Calculated properties

gas-phase dissociation ScCp2(SH) → ScCp(SH) + Cp; PBE0-D3(BJ)//ωB97X-D3(BJ) (remark: not checked against measurements); bond dissociation energy at 0 K 4.27 eV
gas-phase dissociation SiMe3(StBu) → SiMe2(StBu) + CH3; CCSD(T)//ωB97X-D3(BJ) (remark: not checked against measurements); bond dissociation energy at 0 K 3.82 eV
TeH(NiPr2)(g) dissociating to TeH(g) and NiPr2(g); B2GP-PLYP-D3(BJ)//ωB97X-D3(BJ) (remark: not checked against measurements); bond dissociation energy at 0 K 1.64 eV
gas-phase dissociation WO2(OtBu)2 → WO2(OtBu) + OtBu; B2GP-PLYP-D3(BJ)//ωB97X-D3(BJ) (remark: not checked against measurements); bond dissociation energy at 0 K 5.02 eV